First-principles data

| Crystal | Space group | Theory | Result |
|---|---|---|---|
| tetragonal As2Ga3P | I-4m2 | PBE | polycrystalline shear modulus in the Voigt-Reuss-Hill approximation 43.94 GPa; Young's modulus E in the Hill approximation 107.8 GPa; elastic constant C11 131.7 GPa; elastic constant C12 20.64 GPa; elastic constant C13 44.94 GPa |
| tetragonal C2SiTa | P-4m2 | PET-OMat-S (machine-learned potential) | polycrystalline shear modulus in the Voigt-Reuss-Hill approximation 56.98 GPa; Young's modulus E in the Hill approximation 155.3 GPa; elastic constant C11 311.2 GPa; elastic constant C12 84.13 GPa; elastic constant C13 152.0 GPa; elastic constant C33 310.1 GPa |